r²SCAN-L predicts that orthorhombic TaTiIr10 (Pmmm, orthorhombic) (remark: doubtful: it includes the strain energy of another functional's geometry) has a formation enthalpy of -0.4 eV/atom.